First-principles data

We ran r2SCAN meta-GGA on an O atom (bonded to 1 In, 1 Ga and 2 Zn; 3.31 Å from the defect) at interstitial H (charge +1; as a hydroxyl; nearest metals Ga at 2.3 Å, In at 2.6 Å, Ga at 2.6 Å, Zn at 2.7 Å and Ga at 2.9 Å) in glassy InGaZnO4 (remark: not checked against measurements; a learned potential made the glass; without the cell's charged background, about 0.2 eV higher per unit of positive charge; with the core hole its sign may differ) and found that its O 1s BE shift (initial state only) vs. mean O BE of the defect-free film is 0.38 eV and its O 1s binding energy shift in the initial-state approximation, relative to the same atom without the defect is 0.37 eV.